Simulation summary

## cubic Y2O3 (space group Ia-3), Ca on Y's site next to Hf on Y's site, charge -1, spin 1/2, on the Y site with 6 O at a mean 2.28 Å and the Y site with 6 O at a mean 2.28 Å, about C1 symmetry, nucleus: Y with 6 O at 2.24 to 2.39 Å, 3.8 Å from the atom with the most spin
PBEsol on HSE06 geometries results
remark: hardly checked against measurements for such a metal; the orbital term is left out, and may be large; the isotropic part lacks core polarization
⁸⁹Y Fermi contact coupling a_iso: -23.5 MHz
⁸⁹Y dipolar hyperfine coupling constant T (A∥ = A_iso + 2T): -2.35 MHz